With r2SCAN molecular dynamics, we obtain for the recoil ejection of NH3 from the surface of AlN(0001), with NH2 on three in four of the top Al atoms and NH3 on the rest (kick along the outward normal to the group NH3 as a whole, which has 1 N-Al bond to the surface and whose N lies 0.61 Å below the highest atom, 1.00 nm² cell at 0 K, one trajectory after a recoil of 2.618 eV) (remark: may be off, as the trajectory didn't conserve energy well) a mag. moment on the NH3 (atomic spheres, 10.3 fs) of 0.00 μB, a mag. moment on the NH3 (atomic spheres, 23.8 fs) of 0.00 μB, a mag. moment on the NH3 (atomic spheres, 40.3 fs) of 0.00 μB, a mag. moment on the NH3 (atomic spheres, 64.3 fs) of 0.00 μB, a mag. moment on the NH3 (atomic spheres, 89.8 fs) of 0.00 μB and a mag. moment on the NH3 (atomic spheres, 119.8 fs) of 0.00 μB.